Calculated properties

Calculations on Na2PbSiSe4 [I-42m] with PET-MAD-S 1.6 (machine-learned potential) (remark: doubtful: the cell is unstable against strain in DFT) yield an elastic stiffness coefficient c11 of 39.74 GPa, an elastic stiffness coefficient c12 of 29.29 GPa, an elastic stiffness coefficient c13 of 23.72 GPa, an elastic stiffness coefficient c33 of 26.69 GPa and an elastic stiffness coefficient c44 of 5.66 GPa. With MACE-MPA-0 (machine-learned potential), we obtain for YGa3 [I4/mmm] (remark: doubtful: the cell is unstable against strain in DFT) an elastic stiffness coefficient c11 of 98.61 GPa, an elastic stiffness coefficient c12 of 33.75 GPa, an elastic stiffness coefficient c13 of 45.24 GPa, an elastic stiffness coefficient c33 of 121.5 GPa and an elastic stiffness coefficient c44 of 44.05 GPa. Calculations on Ti5WZn2 [I4/mmm] with HISS (remark: doubtful: the cell is unstable against strain in DFT) yield an elastic stiffness coefficient c11 of 217.5 GPa, an elastic stiffness coefficient c12 of 104.6 GPa, an elastic stiffness coefficient c13 of 130.0 GPa, an elastic stiffness coefficient c33 of 179.3 GPa and an elastic stiffness coefficient c44 of 128.9 GPa. Calculations on FeCo2Pb [Fm-3m] with HISS (remark: doubtful: the run may have ended in a false, metastable or unconverged electronic or spin state) yield an elastic stiffness coefficient c11 of -12.02 GPa, an elastic stiffness coefficient c12 of -43.05 GPa and an elastic stiffness coefficient c44 of 57.35 GPa. Calculations on MgCuSb [P63/mmc] with PET-MAD-S 1.6 (machine-learned potential) yield an elastic stiffness coefficient c11 of 136.1 GPa, an elastic stiffness coefficient c12 of 92.06 GPa, an elastic stiffness coefficient c13 of 27.91 GPa, an elastic stiffness coefficient c33 of 65.02 GPa and an elastic stiffness coefficient c44 of -0.56 GPa. Calculations on Cd5BeS3Se3 [P3m1] with SevenNet-l3i5 (machine-learned potential) yield an elastic stiffness coefficient c11 of 6.69 GPa, an elastic stiffness coefficient c12 of 96.19 GPa, an elastic stiffness coefficient c13 of 37.15 GPa, an elastic stiffness coefficient c33 of 96.92 GPa and an elastic stiffness coefficient c44 of 11.33 GPa. Calculations on NiHgC6N6 [Fm-3m] (lattice parameters set to NiZnC6N6 values) with MACE-MPA-0 (machine-learned potential) yield an elastic stiffness coefficient c11 of 111.8 GPa, an elastic stiffness coefficient c12 of 62.55 GPa and an elastic stiffness coefficient c44 of -5.50 GPa. Calculations on MgHfO3 [P4mm] with PBEsol (remark: doubtful: the cell is unstable against strain in DFT) yield an elastic stiffness coefficient c11 of 238.7 GPa, an elastic stiffness coefficient c12 of 28.50 GPa, an elastic stiffness coefficient c13 of 103.3 GPa, an elastic stiffness coefficient c33 of 146.8 GPa and an elastic stiffness coefficient c44 of -71.35 GPa. Calculations on Hf3Ta2RuN6 [P3m1] with SevenNet-l3i5 (machine-learned potential) yield an elastic stiffness coefficient c11 of 394.7 GPa, an elastic stiffness coefficient c12 of 205.6 GPa, an elastic stiffness coefficient c13 of 148.8 GPa, an elastic stiffness coefficient c33 of 408.3 GPa and an elastic stiffness coefficient c44 of -300.8 GPa. With PET-OMat-S (machine-learned potential), we obtain for AuPd2AgSn2 [P3m1] an elastic stiffness coefficient c11 of 129.9 GPa, an elastic stiffness coefficient c12 of 99.29 GPa, an elastic stiffness coefficient c13 of 78.73 GPa, an elastic stiffness coefficient c33 of 131.0 GPa and an elastic stiffness coefficient c44 of 12.21 GPa. Calculations on CClN [I4mm] with r²SCAN+D3(BJ) yield an elastic stiffness coefficient c11 of 4.95 GPa, an elastic stiffness coefficient c12 of 6.56 GPa, an elastic stiffness coefficient c13 of 0.68 GPa, an elastic stiffness coefficient c33 of 51.13 GPa and an elastic stiffness coefficient c44 of -1.33 GPa. Calculations on Cu3As [Pm-3m] with PBEsol+D3(BJ) (remark: doubtful: the cell is unstable against strain in DFT) yield an elastic stiffness coefficient c11 of 181.6 GPa, an elastic stiffness coefficient c12 of 6.65 GPa and an elastic stiffness coefficient c44 of -8.37 GPa.